Computed values

compound; space group; case; theory; remark; result
silver tetrafluoroaurate (AgAuF4); I4/mcm; (100) surface, outermost layer 2 F, subsurface AgAu; r2SCAN; -; displacement of surface fluorine atoms away from the middle of the slab -0.08 Å
Na2LiGaAs2; Cmce; (010) surface, ending in Na over As, from the bulk band edges; r2SCAN; -; ionization potential (IP) 2.77 eV
beta-GaCo; -; single arsenic impurity atom; r2SCAN; it replaces Ga; "dissolution energy at saturation 0.98 eV; change in volume on solute incorporation 1.8 Å³ per solute atom"
cesium chromate (Cs2CrO4); Pnma; (100) surface, outermost layer Cs, subsurface 2 O, O, Cr and O; r2SCAN; -; surface energy γ 0.30 J m-2
BaMg2P2 (barium magnesium phosphide); P-3m1; Ba vacancy (V(Ba)), growth conditions giving the lowest defect formation energy; r²SCAN+rVV10 with HSE06 band edges; -; defect formation enthalpy with the Fermi energy at midgap 1.83 eV
CsSb2F7; C2/c; (100) surface, outermost layer a half-occupied layer of F, subsurface SbF; r2SCAN; -; displacement of surface fluorine atoms away from the middle of the slab -0.33 Å
AgInP2Se6; P-31c; As on Se's site; r²SCAN+rVV10 with HSE06 band edges; -; emission FWHM at 300 K for hole capture in charge state -1 0.28 eV
trilithium heptaphosphide (Li3P7); P212121; P vacancy (V(P)), Wyckoff position 4a (0.03, 0.94, 0.57); HSE06; further charges may be stable; "(+1/0) thermodynamic transition level above the valence band edge 1.24 eV; (+1/0) thermodynamic transition level below the conduction band edge 1.29 eV; (0/−1) thermodynamic transition level above the valence band edge 1.42 eV; (0/−1) thermodynamic transition level below the conduction band edge 1.12 eV; (−1/−2) thermodynamic transition level above the valence band edge 1.55 eV; (−1/−2) thermodynamic transition level below the conduction band edge 0.99 eV"